In experiments on TlNO2 (Pm-3m), the density is 5.7 g/cm³ (298 K). According to r²SCAN+rVV10, thallous nitrite (Amm2) has a calculated density of 6.44 g/cm^3, an energy relative to the most stable decomposition products of 165 meV atom⁻¹ and a cohesive energy per atom of 3.67 eV/atom.

According to a learned potential, on a structure that the potential relaxed and DFT didn't, LiNiN (P2₁/c) has a mean atomic volume of the structure optimised with a machine-learned potential and not with DFT of 9.44 Å3/atom, a MLIP formation energy (MLIP-relaxed structure, no DFT relaxation) of -0.201 eV/atom and a MLIP energy above competing phases (MLIP-relaxed structure, no DFT relaxation) of 69 meV atom⁻¹.

At the PBE level, Ba₂CuO₂Br (R-3m) shows a net magnetization of 0.0 μB/atom.

According to r2SCAN, Ba₂Pd₄GaSn (Pmm2) has a formation energy per atom of -0.7 eV/atom.

According to r²SCAN+rVV10, RbAlS₂ (C2/c) has a calculated density of 2.66 g/cm^3, an energy relative to the most stable decomposition products of 28 meV atom⁻¹ and a cohesive energy per atom of 4.19 eV/atom.

According to PBE, ScWC (P4/nmm) has a calculated band gap of 0.0 eV.

At the r²SCAN+rVV10 level, CaAl2Se4 (I422) shows a calculated density of 3.91 g/cm^3, an energy relative to the most stable decomposition products of 29 meV atom⁻¹ and a cohesive energy per atom of 4.30 eV/atom.

According to r2SCAN, Cu₂CdHfSe₄ (I-42m) has a formation energy per atom of -0.7 eV/atom.

At the r2SCAN level, LiMoN₂ (P6₃/mmc) shows a calculated density of 5.73 g/cm^3, a cohesive energy per atom of 4.84 eV/atom and a DOS(EF) of 0.62 per eV per atom.

At the the learned potential PET-OMATPES level, AlCrVO4 (Imma) shows a ΔE_MLIP (lowest alternative structure found minus the crystal, each at its MLIP-relaxed geometry) of 87 meV atom⁻¹.

At the r2SCAN level, TiNb₂Sn (P4₂/mmc) shows a net magnetization of 0.3 μB/atom.

According to HSE06, CaY₂HfO₆ (R3) has a mean atomic volume of 14 Å3/atom.

According to r2SCAN, AgCuF₃ (I4/mcm) has a calculated density of 6.07 g/cm^3, an energy relative to the most stable decomposition products of 31 meV atom⁻¹ and a cohesive energy per atom of 3.43 eV/atom.

At the HSE06 level, potassium strontium sulfate (R-3m) shows a calculated minimum direct band gap of 7.92 eV.

According to r²SCAN+U, CsNa₂MnO₄ (I-42m) has a mean atomic volume of 16 Å3/atom.

According to r2SCAN, Ruddlesden-Popper Sr₃Co₂O₇ has a formation energy per atom of -2.1 eV/atom.